Simulation summary

La3FeNiAu2 in Cm; HSE06 (remark: not the ground state); DOS within ~0.4 eV of E_F: 0.608 states/eV per atom; electron spin polarization in an energy window around E_F: -6.18 %; maximum spin magnetic moment on a single atom: 3.084 Bohr magnetons
hexagonal LiAgC2 in P-6m2, hexagonal; r2SCAN+D3(BJ)-ATM+SOC; volume per atom: 16.0 A^3/atom